Calculated properties

CoCO3 (Cmcm) was studied in HSE06, where its theoretical energy gap equals 4.70 eV. ZrCu (Cm) was studied in r2SCAN, where its theoretical energy gap equals 0.00 eV. Within r2SCAN, LiLaSiO4 (P21/c) is found to have a La 5d PDOS per atom integrated over occupied states of 1.1, an occupied La 5d band centre relative to the VBM of -2.44 eV, a La 4f PDOS per atom integrated over occupied states of 0.2, an occupied La 4f band centre relative to the VBM of -1.46 eV, a Si 3p PDOS per atom integrated over occupied states of 0.9 and an occupied Si 3p band centre relative to the VBM of -3.47 eV. Pd4InAl3 (R3) was studied in r2SCAN, where its volume-normalized absorption cross section of a small nanosphere in water (400–700 nm) equals 17 μm²/μm³ and its volume-normalized absorption cross section of a small nanosphere in water (700–1350 nm) equals 5.3 μm²/μm³. Within r²SCAN+rVV10, LaIn2Bi (P4/mmm) is found to have an elastic modulus c11 of 79.3 GPa, an elastic modulus c12 of 47.4 GPa, an elastic modulus c13 of 42.4 GPa, an elastic modulus c33 of 76.0 GPa, an elastic modulus c44 of 32.4 GPa and an elastic modulus c66 of 28.0 GPa. Within r²SCAN shifted to the HSE06 gap, K3Tl3PtO8 (R-3m) is found to have a n_⊥c (λ = 589 nm) of 2.44 and a c-axis refractive index at 589 nm of 2.04. Within r²SCAN+SOC, MnCo2 (Fd-3m) is found to have a spin magnetization of 2.37 T. InAlCrF6 (C2) was studied in r²SCAN+U, where its E_hull equals 105 meV atom⁻¹ and its density equals 3.54 g/cm³. Within HSE06, FrVI3 (P63/mmc) is found to have a theoretical energy gap of 3.69 eV. Within r2SCAN, Rh2ZnB2 (I4/mmm) is found to have an E_form of -0.36 eV per atom. Within r2SCAN, HfIrAl (Pnma) (remark: metallic, and in good metals electrons carry most of the heat) is found to have a bulk modulus divided by modulus of rigidity of 4.37, a compressional wave velocity of 4.23 km/s, a S-wave velocity V_S of 1.77 km/s, a v_m of 2.00 km/s, a T_D of 232 K and a theoretical minimum κ_L of 0.65 W m-1 K-1. Within r2SCAN, NiRuIr2 (Pmmm) is found to have a theoretical E_g (with SOC) of 0.00 eV.